First-principles data

La2Ni2Ga [Cmmm] was studied in PBEsol, where its DOS within ~0.2 eV of EF equals 0.736 states/eV per atom, its Voigt–Reuss–Hill shear modulus equals 24.72 GPa, its isotropic Young's modulus in the Voigt–Reuss–Hill (VRH) scheme equals 66.86 GPa, its Poisson's ratio (Voigt–Reuss–Hill average) equals 0.352, its aggregate compressional wave velocity VP equals 3.805 km s⁻¹ and its vt (polycrystal) equals 1.817 km s⁻¹.

tetragonal TaPd2Zn(110) surface [P4/mmm, no. 123] (8.0 Å thick film) was studied in PBEsol, where its DOS within ~0.2 eV of EF equals 0.685 states/eV per atom.

Within optB88-vdW, tetragonal Ti5Ru4Rh(101) surface [P4/mmm, no. 123] (12.0 Å thick film) is found to have a DOS within ~0.2 eV of EF of 0.720 states/eV per atom.

The (100) surface of Ti2MoAl3 [Cmmm] (4.1 Å film) was studied in r2SCAN+SOC, where its DOS within ~0.2 eV of EF equals 0.898 states/eV per atom.

Within rev-vdW-DF2, orthorhombic RhPt3In(001) surface [Cmcm, no. 63] (5.9 Å thick film) (remark: doubtful) is found to have a DOS within ~0.2 eV of EF of 1.211 states/eV per atom.

The (101) surface of SrCa5Zn4 [P4/mmm] (10.8 Å film) was studied in PBEsol (remark: doubtful), where its DOS within ~0.2 eV of EF equals 0.910 states/eV per atom.

The (110) surface of Ir2CoZn [P4mm] (7.6 Å film) was studied in BEEF-vdW, where its DOS within ~0.2 eV of EF equals 1.130 states/eV per atom, its DOS spin polarization near EF equals -35.04 % and its maximum spin magnetic moment on a single atom equals 1.583 μ_B.

The (100) surface of V7Sn [I4/mmm] (10.6 Å film) was studied in HSE12s, where its DOS within ~0.2 eV of EF equals 0.786 states/eV per atom.